First-principles data

crystal & case & method & remark & Zn 2p3/2 binding energy (referenced to the vacuum level of the adsorbate-free surface, calibrated to one measured line) [eV] \\
\hline
(0001)-oriented wurtzite-phase ZnO, surface-hydroxylated to 5.6 bridging OH groups/nm² & surface Zn atom (bonded to 3 O, and to N of the adsorbate; 1.1 Å below the adsorbate-free surface's top heavy atom) beside the adsorbed product of the step O-H* + Ga(NMe2)3 → O-Ga(NMe2)2* + HNMe2, areal coverage of 0.92 per square nanometer & PBEsol ΔSCF on r2SCAN+rVV10 geometries & its lab check passed, but had no case like this; the slab has an unscreened polarization field; the slab's own field lowers the top's lines by roughly 0.2 eV against the substrate's; its calibration, in a metal, may not carry over; the product may have lower forms; less sure, as electrons probably drifted into a level that the hole pulls down & 1024.27 \\